Simulation summary

## lithium niobate (LiNbO3) (R3c, rhombohedral), LiNbO3 structure, strained along the (0001) normal, in-plane lattice vectors fixed
r²SCAN results
remark: past the first instability in r2SCAN
distance between the Nb-O neighbours that the load stretches most (at 12% tensile strain): 2.317 Å
distance between the Nb-O neighbours that the load stretches most (at 15% tensile strain): 2.377 Å
distance between the Nb-O neighbours that the load stretches most (at 16.5% tensile strain): 2.411 Å
distance between the Nb-O neighbours that the load stretches most (at 18% tensile strain): 2.447 Å
distance between the Nb-O neighbours that the load stretches most (at 21% tensile strain): 2.512 Å